Task: estimate the r2SCAN meta-GGA result for BaThNb4Si4C2 (P4/mmm).
Answer: bulk modulus B 137 GPa